{"compound": "Al(CH3)3 on Mo(110) in the presence of preadsorbed acac (2.3 ligands/nm²)", "system": "1.75 nm² cell, acac: acetylacetonate", "method": "optB88-vdW//rev-vdW-DF2", "remark": "the same calculation in rev-vdW-DF2 missed its lab check on clean surfaces; the layer has a lower arrangement that the search missed", "adsorption energy (negative if bound) [eV]": -0.93}
{"compound": "formation of Al(N(CH3)2)2* and acac* from (acac)Al(N(CH3)2)2* on RuAl(110) terminated by both Al and Ru atoms", "system": "acac: acetylacetonate", "method": "harmonic transition-state theory on optB88-vdW//rev-vdW-DF2", "remark": "the same calculation in rev-vdW-DF2 missed its lab check on barriers", "log10 of the forward rate constant in s⁻¹ (200 °C)": 7.3, "log10 of the forward rate constant in s⁻¹ (300 °C)": 8.5, "log10 of the forward rate constant in s⁻¹ (400 °C)": 9.3, "log10 of the backward rate constant in s⁻¹ (300 °C, per site at unit coverages)": 13.1, "log10 of the reaction probability per collision from the gas (300 °C)": 0.0}
{"compound": "clean Si(111)-2×2 with adatoms", "system": "reaction SiCl4(g) → SiCl3* + Cl* (dissociative adsorption; SiCl3 goes to the Si rest atom and Cl to the Si adatom) at an adatom and the nearest rest atom (bare Si and bare Si), 1.54 nm² cell", "method": "HSE06-D3(BJ)//r²SCAN+rVV10", "remark": "r2SCAN+rVV10 missed its lab check on barriers; the saddle may be that of another motion", "activation barrier (largest rise from a minimum to a saddle) [eV]": 0.30, "transition-state energy (relative to the separated reactants) [eV]": -0.38, "reverse barrier (largest rise from a minimum to a saddle) [eV]": 2.35, "overall barrier (largest rise from any state to a later one) [eV]": 0.30}
{"compound": "rearranged form of fluorinated β-Ga2O3(010), with terminal F and bridging F", "system": "recoil ejection of O from the surface, O held by 3 O-Ga bonds to the surface, 1.75 Å below the outermost atom, knocked at 50° to the outward normal with a random open azimuth, 12.45 eV recoil, single trajectory, 1.37 nm² slab cell, 0 K", "method": "r²SCAN molecular dynamics", "greatest force pulling the O back [eV/Å]": 4.36, "rise of the O at the greatest force [Å]": 0.84, "angle of its flight from the normal (as the O comes clear) [degrees]": 33, "kinetic energy of its lateral motion (as the O comes clear) [eV]": 0.25, "kinetic energy of the slab (as the O comes clear) [eV]": 2.10, "largest displacement in the slab (as the O comes clear) [Å]": 0.61}
{"compound": "amorphous oxide of In and Ga in the atomic ratio 1:1", "system": "In atom (bonded to 5 O; 3.27 Å from the defect) at interstitial H (charge -1; as H on metal; nearest metals Ga at 1.5 Å, In at 2.3 Å, Ga at 3.2 Å, In at 3.3 Å and Ga at 3.3 Å)", "method": "LAK on r²SCAN geometries", "remark": "such values missed their lab check, which had only other elements; a learned potential made the glass; usually not the lowest form at this charge", "quadrupole coupling C_Q of ¹¹⁵In [MHz]": 183}
{"compound": "amorphous GeSe2 network", "system": "one triplet O2 molecule, single-cell bottleneck, center-to-nearest-atom distance 2.12 Å in the pristine glass, closest approach 2.76 Å between O and Se", "method": "transition-state theory on r²SCAN+rVV10", "remark": "not checked against measurements; a learned potential made the glass; the search can miss sites where the gas takes an electron or reacts; the top is approximate, as no saddle converged; uncertain by an order of magnitude or more; a real film may be far more permeable", "log10 of the permeability in mol/(m s Pa) (that cell's, dilute gas, 25 °C)": -25.7, "log10 of the permeability in mol/(m s Pa) (that cell's, dilute gas, 200 °C)": -21.7, "log10 of the permeability in mol/(m s Pa) (that cell's, dilute gas, 400 °C)": -19.6}
{"compound": "tetragonal molybdenum disilicide", "space_group": "I4/mmm", "system": "interstitial sulfur diffusion, highest-D direction, (001) in-plane", "method": "r²SCAN+rVV10 + harmonic transition-state theory on rescaled r²SCAN geometries and vibrations", "remark": "not checked against measurements; most of the impurity would be trapped at vacancies, so a measured diffusivity would be lower", "log10 of the diffusivity in m²/s (100 °C)": -21.8, "log10 of the diffusivity in m²/s (400 °C)": -15.1, "log10 of the diffusivity in m²/s (800 °C)": -12.1, "activation energy of diffusion (Arrhenius slope at 400 °C) [eV]": 1.10, "log10 of the diffusion prefactor D0 in m²/s (400 °C)": -6.9}
{"compound": "[Sn(C2O4)(OH)3(H2O)]⁻(aq)", "system": "distorted octahedral, singlet, ligand bound by 2 carboxyl O; ligand, in any protonation state: oxalate", "method": "ωB97M-V/SMD//B3LYP-D4 with no outer waters", "intrinsic atomic orbital charge on Sn [e]": 1.97, "intrinsic atomic orbital charge on the oxalate ligand [e]": -1.43, "mean intrinsic atomic orbital charge per hydroxide ligand [e]": -0.57, "intrinsic atomic orbital charge on the water ligand [e]": 0.17, "intrinsic atomic orbital charge on the most positive H [e]": 0.439}